Crystal; Symmetry; System; Functional; Perpendicular strain ε⊥ along the (001) normal [%]
orthorhombic Ba₂Bi₂O₅; Ima2; -4.5% biaxial strain parallel to (001); DFT-HSE06; 3.650